Computed values

AlB3N4 (Pmm2), pressure: 3 GPa by GFN1-xTB (tight binding) → calculated smallest direct gap 1.441 eV
WO3 (Pm-3m), biaxial ε∥ = -3%, (110) plane by GW (G0W0@PBE) → calculated smallest direct gap 1.892 eV; vs measured: unstrained WO3 (P21/c): smallest direct gap = 3.5 eV (direct optical gap, photoelectrochemical)
HfZrO4 (R-3m), pressure: 8 GPa by r²SCAN → calculated smallest direct gap 4.317 eV
WMo3S12 (Pm) by r²SCAN+rVV10 → calculated smallest direct gap 1.138 eV